{"compound": "Ce₃Ni₂B₂N₃", "space_group": "I4/mmm", "system": "+1% biaxial strain in the (001) plane", "method": "DFT (PBEsol)", "density of electronic states g(E) within roughly 0.2 eV on either side of the Fermi level [states/eV per atom]": 1.140, "energy difference ΔE with respect to the unstrained lattice [meV per atom]": 2.845, "average of the two in-plane principal stresses (tension taken as positive) [GPa]": 3.295}
{"compound": "Nb₅Cu", "space_group": "P4/mmm", "method": "HSE06 hybrid DFT", "V/N [Å^3/atom]": 17}
{"compound": "RhAgNiAl₅", "space_group": "P3m1", "method": "HSE06 hybrid DFT", "density of electronic states g(E) within roughly 0.2 eV on either side of the Fermi level [states/eV per atom]": 0.178}
{"compound": "Ge₆SiC", "space_group": "P3m1", "method": "mBEEF", "V/N [Å^3/atom]": 20}
{"compound": "Rb₂GeCl₄", "space_group": "C2/m", "method": "DFT (PBEsol)", "harmonic mean of the directional hole effective masses [m₀]": 1.748}
{"compound": "MoPdS₄", "space_group": "P2₁/c", "method": "HSE06 hybrid DFT", "density of electronic states g(E) within roughly 0.4 eV on either side of the Fermi level [states/eV per atom]": 0.376}
{"compound": "RbNaCu₄Cl₄I₂", "space_group": "Pm", "method": "SG4", "remark": "doubtful", "harmonic mean of the directional hole effective masses [m₀]": 2.370}
{"compound": "AgNiSn", "space_group": "F4̄3m", "method": "r2SCAN meta-GGA", "density of electronic states g(E) within roughly 0.2 eV on either side of the Fermi level [states/eV per atom]": 0.505, "mean Fermi speed [10⁵ m/s]": 8.614, "isotropic shear modulus μ (Hill approximation) [GPa]": 26.15, "Hill Young's modulus E_H [GPa]": 72.49, "second-order elastic constant C11 [GPa]": 146.5, "second-order elastic constant C12 [GPa]": 86.25}